HfSiO4 (I41/amd), Cu on Hf's site, charge -1, spin 1, about C2v symmetry, nucleus: Cu with 6 O at 1.99 to 2.18 Å, part of the defect and with the most spin | r²SCAN on HSE06 geometries (remark: not checked against measurements) | ⁶³Cu quadrupole coupling constant CQ 7.16 MHz
zinc-blende GaP (F-43m), Cu on Ga's site, charge 0, spin 1, about C3v symmetry, nucleus: Cu with 4 P at 2.27 to 2.32 Å, part of the defect and with the most spin | DFT-HSE06 (remark: not checked against measurements; sensitive to the k-mesh; rough, as it's sensitive to the k-mesh) | ⁶³Cu quadrupole coupling constant CQ 47.7 MHz | EFG asymmetry (Vxx − Vyy)/Vzz 0.00
m-HfO2, Cu(i)–La(Hf) pair, charge -1, spin 1/2, about C1 symmetry, nucleus: Cu with 3 O at 1.94 to 2.23 Å and 4 Hf at 2.59 to 2.77 Å, part of the defect and with the most spin | r²SCAN on HSE06 geometries (remark: not checked against measurements; this charge is never the stable one) | ⁶³Cu quadrupole coupling constant CQ -48.8 MHz
alpha-Al2O3 (R-3c), Cu(i)–N(O) pair, charge -1, spin 1/2, about C1 symmetry, nucleus: Cu with 1 N at 1.93 Å, 3 O at 2.01 to 2.29 Å and 2 Al at 2.12 to 2.25 Å, part of the defect, 2.12 Å from the atom with the most spin | r²SCAN on HSE06 geometries (remark: not checked against measurements; this charge is never the stable one) | ⁶³Cu quadrupole coupling constant CQ 55.2 MHz